Calculated properties

Sb2OF8 (space group P2/c) | a fit to the RPA's screening (on r2SCAN's bands) | inverse screening length 1.38 Å⁻¹